When Ti7Cu3Al4 (P4mm) is calculated with LDA, the density of states N(E) averaged over approximately E$_F$ ± 0.4 eV is 0.917 states/eV per atom. When a (110) slab of anatase TiO$_2$ (4.0 Å film) is calculated with HSE06, the valence band maximum below the vacuum level is 7.02 eV. Experiment gives TiO2 (anatase, I41/amd) an ionisation energy of 7.3 eV (valence band maximum relative to vacuum). We ran PBEsol on Y3Au2Ge4 (C2/m) and found that its heat of formation is -0.82 eV per atom. We ran HISS on a (010) slab of Ba$_2$Se$_3$ (P$\bar{1}$) (9.8 Å film) and found that its electron affinity (EA) is 1.59 eV. When an iridium atom occupying a nickel lattice site in NiBaO2 (Cmcm) (with 25% iridium) is calculated with HSE06 (remark: doubtful), the calculated widest gap in the density of states around E$_F$ is 1.236 eV. When a (10-10) film of Nb4V2C3 (about 9 Å thick ({11-20} on the underlying hexagonal axes)) is calculated with HSE06, the WF is 3.28 eV. When the neutral point defect V$_{O}$ (next to 1 Al) in Mg$_2$InAl$_3$O$_8$ (C2/m) (28-atom cell, from the pure elements) is calculated with MACE-MPA-0 (machine-learned potential), the formation energy is 5.78 eV. When Rh3Ga (Pmmn) is calculated with r2SCAN, the a-axis length is 4.396 Å, the b is 5.463 Å, the lattice constant c is 4.591 Å, the ρ is 11.40 g/cm^3, the average nearest-neighbor distance ⟨d$_{NN}$⟩ is 2.662 Å and the shortest interatomic distance d$_{min}$ is 2.662 Å. We ran r2SCAN+D3(BJ) on a (11$\bar{2}$0) slab of LiNbO$_2$ (R3m) (8.7 Å film) and found that its E$_{surf}$ is 2.80 J/m². When Ta4Mo (I4/m) is calculated with PBEsol, the elastic stiffness constant C$_{33}$ is 315.1 GPa, the elastic stiffness constant C$_{44}$ is 67.98 GPa, the polycrystalline Poisson's ratio ν (Hill average) is 0.352, the polycrystalline longitudinal elastic wave velocity v$_l$ is 4.452 km s⁻¹, the v$_t$ (polycrystal) is 2.129 km s⁻¹ and the θ$_D$^el is 276.4 K. We ran HSE06 on a (101)-oriented film of Mg$_5$Y (about 13 Å thick ({301} on the underlying tetragonal axes), with Ag for the outermost Mg) and found that its calculated bandgap is 0.00 eV. We ran HSE06 on the point defect Mg$_{Zn}$ in Ba$_4$AgZn (P4/mmm) (1 in 4) and found that its density of states N(E) averaged over approximately E$_F$ ± 0.4 eV is 0.933 states/eV per atom.